Simulation summary

crystal	space group	system	theory	remark	result
extra Pd atom on the surface of free-standing pentagonal monolayer PdSe2	-	-	HSE	such sites, shapes and spins missed their lab check	total magnetic moment (spin only) in charge state +1 1 μB; total magnetic moment (spin only) in charge state 0 0.0 μB; total magnetic moment (spin only) in charge state -1 1 μB
aqueous conversion of [In(C2H4NO2)(H2O)4]²⁺ (octahedral, singlet, ligand bound by 1 O on N and 1 carbonyl O, protonated at amide N) to [In(C2H4NO2)(H2O)5]²⁺ (capped trigonal prismatic, singlet, ligand bound by 1 O on N and 1 carbonyl O, protonated at amide N)	-	balanced by liquid water; ligand, in any protonation state: acetohydroxamate	ωB97M-V/SMD//B3LYP-D4 with 12 explicit outer waters and a learned potential's vibrations	not checked against measurements; unsure by about 10 kJ/mol	standard Gibbs energy difference (products − reactants) at 25 °C 22.0 kJ/mol
post-reactive complex for RuCl4 + AlH3 → RuHCl3 + AlH2Cl (ligand exchange, gas phase)	-	S = 0	ωB97X-D3(BJ)	a ground state's spin is unsure	entropy relative to the separated reactants at 298 K and 1 bar -129.8 J/(mol K)
calcium disilicide	R-3m, #166	silicon self-interstitial (Si_i), lowest-energy non-dumbbell interstitial found, in an open site	r²SCAN	-	relaxation volume in a 96-site supercell 10.2 Å³; Q_Bader(Si_i) -0.45 e
amorphous SiO2 with 4.1 OH per 100 Å² of surface	-	Mo(C6H6)2 adsorbed on a full inhibitor layer of bis(dimethylamino)dimethylsilane (bound by SiMe2(NMe2)2 + H* → SiC4H12N* + C2H7N; 2.1 per nm²), in-plane cell area 1.45 nm², pressure of the gas 10 Pa	transition-state theory on rev-vdW-DF2//r2SCAN+rVV10	not checked against measurements; a structure isn't fully relaxed; one patch of a glass that a learned potential made; the slab has a lower form; with estimated vibrations	log10(θ) at adsorption-desorption equilibrium for the intact molecule, 250 °C, reactions ignored -6.8
aluminum nitride	P63mc, #186	ordered alloy with Cd substituting for 1 of 8 Al atoms, hexagonal wurtzite, P3m1-symmetric Al7CdN8 cell with no net charge, stretched along [0001], free of lateral and shear stress	r²SCAN	-	ε_trans (⊥ load, ⊥ [2-1-10]) at ε_axial = +1% -0.3 %; ε_trans (⊥ load, ⊥ [2-1-10]) at ε_axial = +2.5% -0.6 %; ε_trans (⊥ load, ⊥ [2-1-10]) at ε_axial = +5% -1.1 %; ε_trans (⊥ load, ⊥ [2-1-10]) at ε_axial = +7.5% -1.4 %; ε_trans (⊥ load, ⊥ [2-1-10]) at ε_axial = +10% -1.7 %; ε_trans (⊥ load, ⊥ [2-1-10]) at ε_axial = +12.5% -1.9 %
the gas-phase dissociation NbCl5(PH3) → NbCl4(PH3) + Cl	-	-	r2SCAN-D4//ωB97X-D3(BJ)	not checked against measurements	dissociation energy at 0 K 3.12 eV
InAs (F-43m) with O on 6.25% of the As sites (1.1×10²¹ cm⁻³)	-	periodic array of neutral dopants, at the undoped r2SCAN+rVV10 lattice, no spin-orbit coupling	HSE06 on r2SCAN geometries	not checked against measurements	calculated host Eg without dopants 0.382 eV
bare Ru(0001)	-	reaction [C2H2N3]H* + Hf(NMe2)4 → [C2H2N3]Hf(NMe2)3* + HNMe2 (Hf(NMe2)4 = tetrakis(dimethylamido)hafnium) at a full inhibitor layer of 1,2,4-triazole (bound by triazole → C2H3N3*; 3.8 per nm²), 1.57 nm² cell, gas at 10 Pa	transition-state theory on optB88-vdW//r2SCAN+rVV10	not checked against measurements; with estimated vibrations	log10 of the net rate per site in s⁻¹ at 150 °C, ignoring competing reactions -6.1; log10 of the net rate per site in s⁻¹ at 250 °C, ignoring competing reactions -6.2; log10 of the net rate per site in s⁻¹ at 350 °C, ignoring competing reactions -6.3
gas-phase ion-pair formation e⁻ + i-Si4H10 → Si(SiH3)3⁺ + H⁻ + e⁻	-	-	PBE0-D3(BJ)//ωB97X-D3(BJ)	not checked against measurements	0 K thermochemical limit for the reaction 10.11 eV
a-In–Ga–Zn–O with cation ratio In:Ga:Zn = 1:1:2	-	Zn atom (bonded to 4 O; 2.65 Å from the defect) at interstitial H (charge -1; as a hydroxyl; nearest metals Zn at 2.5 Å, Zn at 2.5 Å, Zn at 2.6 Å, Ga at 2.7 Å and In at 2.8 Å)	r²SCAN	such values missed their lab check; a learned potential made the glass; metals trap two of the electrons, and in HSE06 such forms are almost never as stable as charge +1; includes a lasting rearrangement of the glass; the sign means little, as η is near 1	C_Q (e²qQ/h) of ⁶⁷Zn 8.3 MHz; EFG asymmetry parameter η 0.92
W at the Σ9 symmetric tilt GB in bcc Mo with boundary plane (114) and tilt axis [1-10]	-	substitutional at Mo site, 2.37 solute atoms/nm²	PBEsol + Landauer transport	the same calculation in r2SCAN missed its lab check on pure metals' clean boundaries; the solute hardly binds there; the solute's site lies off the boundary plane; may not be converged	change in specific resistance relative to the clean grain boundary 0.018 fΩ m²; specific resistance 0.857 fΩ m²; average probability of electron reflection 52.1 %; Landauer conductance per unit area 0.6075 ×10¹⁵ S/m²
tungsten disilicide	I4/mmm, #139	phosphorus on the silicon sublattice at the (110) stacking fault, displacement vector 1/4[1-11]	PBEsol on r2SCAN geometries	not checked against measurements	ΔE_seg (site adjacent to the fault plane, nearest position, negative = segregation favored) 0.200 eV; ΔE_seg (most favorable site near the fault, negative = segregation favored) 0.038 eV
amorphous GaZnO_x (Ga/Zn = 5/1)	-	O atom (bonded to 3 Ga at 1.85 to 1.91 Å), pristine, quenched model 2	LAK on r2SCAN geometries	such values missed their lab check; a learned potential made the glass	¹⁷O quadrupolar coupling constant C_Q 5.56 MHz
otherwise clean (2×1)-Si(001) with a lone Ge atom right below the active site	-	reaction SiH3* → SiH2* + H* (decomposition of an adsorbed fragment; the group's H moves to a surface Si atom that is three or more bonds from its site, and its Si atom bonds to a surface Si atom that is bonded to its site) at the two atoms of one dimer (Si-SiH3 and Si-H), cell cross-section 2.36 nm² parallel to the surface	HSE06-D3(BJ)//r2SCAN+rVV10	not checked against measurements; a bare dimer is flat rather than buckled in some state; its electronic state is in doubt	reaction energy to the product at the most stable site found -0.89 eV
methyl-terminated OSG (SiCOH) with Me/Si ≈ 0.67 (Si27C18O45H54 cell)	-	reaction Si-O + H2 → Si-H + H-O of one molecule with one Si-O bond, 3-bond average, typical sites	PBE0-D3(BJ) on r2SCAN+rVV10 geometries	the same calculation in r2SCAN+rVV10 missed its lab check on reaction energies; the glass is a bond-switching model	E(product) − E(empty glass) − E(free molecule) 1.11 eV